Fe3PtPd2Ni2 (Amm2), -0.5% biaxial strain in the (010) plane
functional: DFT (PBEsol)
lattice parameter a: 2.618 angstrom
b-axis length: 14.84 angstrom
c-axis length: 5.166 angstrom
mass per unit volume: 11.46 g/cm3
mean nearest-neighbor separation: 2.511 angstrom
shortest bond length from Fe to its first coordination sphere: 2.444 angstrom

MgCdMn4S2Se4 (P1), on the lattice of MgCdZn4S2Se4
functional: HSE06 hybrid DFT
net spin moment: 1.67 μ_B/atom

Ba₂Sc₂O₅ (P4/mmm)
functional: HSE06 hybrid DFT
bulk elastic modulus: 116 GPa

Sr₂MgBr₆ (C2/m)
functional: rev-vdW-DF2
hole eff. mass (directional harmonic avg.): 1.414 m₀
shear modulus (VRH average): 12.76 GPa
VRH-averaged elastic modulus E: 32.68 GPa
Voigt-Reuss-Hill Poisson ratio ν_VRH: 0.281

SnZn5Te6 (P3m1)
functional: GLLB-SC
calculated E_gap: 0.96 eV

BaRu3Ni2 (P6/mmm)
functional: DFT (PBEsol)
density of states within about 0.2 eV of the Fermi energy: 1.532 states/eV per atom
shear modulus (VRH average): 33.58 GPa
VRH-averaged elastic modulus E: 94.31 GPa
stiffness matrix element C11: 191.6 GPa
stiffness matrix element C12: 165.7 GPa
stiffness matrix element C13: 126.8 GPa

InAl₂GaN₃As (Pm)
functional: r2SCAN+D3(BJ)
remark: doubtful: it includes the strain energy of another functional's geometry
ΔHf: -0.72 eV/atom

MgSbSe2I (C2/m)
functional: r2SCAN meta-GGA
average electron effective mass: 0.34 m₀